| Formula | Space group | Functional | Longest Ho–X distance (X = first-shell neighbor) [Å] |
|---|---|---|---|
| HoSCl | No. 59 | rev-vdW-DF2 | 2.738 |